Formula & Symmetry & Case & Method & Remark & Result \\
\hline
Cu2As & P4/nmm & - & LAK & not checked against measurements & ballistic conductance per area (across the (001) plane) 0.590 ×10¹⁵ S/m²; ballistic conductance per area (across the (100) plane) 0.769 ×10¹⁵ S/m²; ballistic conductance per area (across the (110) plane) 0.764 ×10¹⁵ S/m²; ballistic conductance per area (across the (101) plane) 0.713 ×10¹⁵ S/m²; ballistic conductance per area (across the (111) plane) 0.737 ×10¹⁵ S/m²; ballistic conductance per area (mean over all planes) 0.712 ×10¹⁵ S/m² \\
cleavage of adsorbed SiClI$_3$ into adsorbed SiI$_3$ and one Cl adatom on the Si-terminated (021) face of TiSi$_2$ in the C49 structure (lattice constants ordered a < c < b) & - & - & RPBE//rev-vdW-DF2 & the path may rise further; only an estimate, as no saddle converged; further bonds break past the saddle; the reactant is unbound in this method, so this means little & activation barrier from the adsorbed reactant 0.43 eV \\
elementary step Al(Me-AMD)I* → AlI* + Me-AMD* over the Al–Sc-terminated (111) surface of Al$_3$Sc & - & Me-amd: N,N'-dimethylacetamidinate & harmonic transition-state theory on rev-vdW-DF2 & this method missed its lab check on barriers; DFT didn't follow the whole path & log10 of the forward rate constant in s⁻¹ (200 °C) 5.5; log10 of the forward rate constant in s⁻¹ (300 °C) 6.4; log10 of the forward rate constant in s⁻¹ (400 °C) 7.1; log10 of the backward rate constant in s⁻¹ (300 °C, per site at unit coverages) 10.2 \\
MoOI$_4$* → MoOI$_3$* + I* on the Si-terminated tetragonal MoSi$_2$(112) surface & - & - & harmonic transition-state theory on optB88-vdW//rev-vdW-DF2 & the same calculation in rev-vdW-DF2 missed its lab check on barriers & log10 of the backward rate constant in s⁻¹ (300 °C, per site at unit coverages) 0.4; log10 of the reaction probability per collision from the gas (300 °C) 0.0 \\
bare Mo(110) & - & reaction WF6 → WF5* + F* (dissociative adsorption), 1.12 nm² cell & r2SCAN+rVV10 & other bonds change too; the saddle covers only a later part of the step & Bader charge of the reacting Mo atom at the transition state 0.20 e; Bader charge of the reacting W atom at the transition state 2.16 e; Bader charge of the reacting F atom at the transition state -0.72 e \\
gaseous SiCl(OH)2 & - & name: chlorodihydroxosilicon & binary-encounter-Bethe (BEB) theory on Hartree-Fock orbitals with an ωB97M-V threshold & not checked against measurements & total electron-impact ionization cross section at 70 eV 8.97 Å²; total electron-impact ionization cross section at 100 eV 8.90 Å²; total electron-impact ionization cross section at 200 eV 7.25 Å²; total electron-impact ionization cross section at 500 eV 4.34 Å²; total electron-impact ionization cross section at 1000 eV 2.65 Å² \\
OH-terminated m-HfO$_2$(-111) (terminal OH: 2.3 nm⁻², bridging OH: 2.3 nm⁻²) & - & C atom (bonded to H, 2 C and Co; one of 5 alike) of intact adsorbed CoCp(CO)2, adsorbed at an areal density of 0.76/nm² & r2SCAN on r2SCAN+rVV10 geometries & a bond of the surface opens & Bader charge of C (ground state) -0.17 e; range of the initial-state C 1s shifts over the like atoms (highest less lowest) 0.17 eV \\
Al(CH$_3$) adlayer on Al-terminated Al$_3$Ti(110) & - & slab area 1.4 × 10⁻¹⁴ cm² per cell & RPBE//rev-vdW-DF2 & not checked against measurements; at best metastable in rev-vdW-DF2 & mean formation energy per adsorbate (12.1 per nm², against Al(s), CH4(g) and H2(g)) 1.28 eV; mean formation energy per adsorbate (12.9 per nm², against Al(s), CH4(g) and H2(g)) 1.42 eV \\
alpha-quartz silicon(IV) oxide & #154 & oxygen self-interstitial, charge 0, C1 symmetry, local vibrational mode: the highest of 2, in a phonon gap & PBEsol at r2SCAN's lattice & its lab check passed, but had no case like this & harmonic wavenumber 983 cm-1 \\
H-passivated Si(100)-2×1 surface made up of H–Si–Si–H dimers & - & band of the bend of CH bonded to two C and Ru (mixed with the skeletal bend at CH bonded to two C and Ru; the 6th highest in wavenumber of 6 such; 5 modes per cell) at the reacting site after the step Si-H* + RuCp2 → Si-Ru(C5H5)* + CpH, computational cell 1.2 nm² in area & PBEsol & not checked against measurements; the product may have lower forms & infrared intensity (per cell, field normal to the surface) 16 km/mol \\
gaseous MoH2⁺ & - & sextet, rearranged, cation of: molybdenum dihydride & ωB97X-D3(BJ) & - & Hirshfeld charge on the Mo atom 0.84 e; Hirshfeld charge on each H atom 0.08 e; Hirshfeld spin population on the Mo atom 4.89; Hirshfeld spin population on each H atom 0.06 \\
Si–Ge oxidation by H$_2$O$_2$(aq) in SiGe modeled as the SiH$_2$(GeH$_3$)-GeH$_3$ cluster & - & 3 extra explicit H2O, [etchant] = 1 M, multistep oxidation pathway & DLPNO-CCSD(T)/CBS//B3LYP-D4 plus ωB97M-V/SMD solvation & this method missed its lab check & Gibbs energy of the reactant complex relative to the separated reactants (25 °C) 34.3 kJ/mol; Gibbs energy of the intermediate relative to the separated reactants (adduct, 25 °C) 121.4 kJ/mol; Gibbs energy of the second transition state relative to the separated reactants (Ge-O forms, Si-Ge breaks, O-O breaks and H transfer, 25 °C) 132.1 kJ/mol; Gibbs energy of the product complex relative to the separated reactants (25 °C) -394.2 kJ/mol \\